Simulation summary

Task: estimate the HSE06 on r²SCAN geometries result for an O atom (bonded to 2 In, 1 Ga and 1 Zn; 2.93 Å from the defect) at an O vacancy (charge +2; the missing O was bonded to 1 In, 1 Ga and 1 Zn; nearest metals Ga at 2.4 Å, In at 2.5 Å, Zn at 2.6 Å, Ga at 2.8 Å and Zn at 3.3 Å) in amorphous InGaZnO4 of low density (5.24 g/cm³) (remark: such values missed their lab check; a learned potential made the glass).
Answer: ¹⁷O quadrupole coupling constant (C_Q) 3.14 MHz

Task: estimate the LAK on r²SCAN geometries result for an O atom (neighbours Ga at 1.91 Å (which has 4 O), Zn at 1.94 Å (4 O), Zn at 1.99 Å (3 O), Zn at 2.04 Å (4 O); 2.54 Å from the defect) at interstitial H (charge -1; as H on metal; nearest metals Zn at 1.7 Å, Zn at 1.7 Å, Zn at 2.6 Å, Ga at 2.7 Å and Zn at 2.7 Å) in amorphous ternary oxide containing gallium and zinc in a mole ratio of 1 to 2 (remark: such values missed their lab check; a learned potential made the glass; usually not the lowest form at this charge).
Answer: ¹⁷O quadrupole coupling constant (C_Q) 2.16 MHz and EFG asymmetry parameter η 0.60